DFT-PBEsol predicts that InNi$_{6}$Sb [P$\bar{6}$m2, hexagonal] has a volume per atom of 12 A^3/atom. TASK gives Mg2AgAlS4 [I-42m] an electron effective mass m* of 0.35 m₀. DFT-PBEsol predicts that rhombohedral perovskite lanthanum chromium oxide (remark: not the ground state; without LO-TO splitting) has an ω$_{max}$(Γ) of 694 1/cm. DFT-PBEsol predicts that MgHfZrAg [P4mm] has a direction-averaged resistivity scaling figure of merit (ρ$_{0λ}$) of 18.00 10⁻¹⁶ Ω m², an in-plane ρλ product of 18.76 10⁻¹⁶ Ω m², an out-of-plane (c-axis) ρλ product of 16.65 10⁻¹⁶ Ω m², a Poisson's ratio ν$_{H}$ in the Hill approximation of 0.290, a longitudinal wave velocity of the polycrystalline aggregate of 4.081 km/s and a transverse sound velocity v$_{t}$ of the polycrystalline aggregate of 2.220 km/s.